ωB97X-D3(BJ) run on product complex of the vapor-phase ligand redistribution ReF6 + AlH3 → ReHF5 + AlH2F, doublet spin state finished: Re-F distance (bond that the reaction breaks) = 2.10 Å, Re-F Mayer bond order (bond that the reaction breaks) = 0.44, Al-H distance (bond that the reaction breaks) = 3.73 Å, Al-H Mayer bond order (bond that the reaction breaks) = 0.00, Re-H distance (bond that the reaction forms) = 1.61 Å, Re-H Mayer bond order (bond that the reaction forms) = 0.94
ωB97X-D3(BJ) run on pre-reaction complex of the gas-phase ligand exchange ReF6 + AlI3 → ReF5I + AlFI2, doublet spin state finished: Re-F distance (bond that the reaction breaks) = 1.94 Å, Re-F Mayer bond order (bond that the reaction breaks) = 0.65, Al-I distance (bond that the reaction breaks) = 2.46 Å, Al-I Mayer bond order (bond that the reaction breaks) = 1.17, Re-I distance (bond that the reaction forms) = 4.36 Å, Re-I Mayer bond order (bond that the reaction forms) = 0.04
ωB97X-D3(BJ) run on the reactant complex of the gas-phase protolysis ReF6 + (CH3)2NNH2 → Re(CH3N(CH3)NH)F5 + HF, doublet finished: Re-F distance (bond that the reaction breaks) = 1.88 Å, Re-F Mayer bond order (bond that the reaction breaks) = 0.89, H-N distance (bond that the reaction breaks) = 1.02 Å, H-N Mayer bond order (bond that the reaction breaks) = 0.97, Re-N distance (bond that the reaction forms) = 2.31 Å, Re-N Mayer bond order (bond that the reaction forms) = 0.63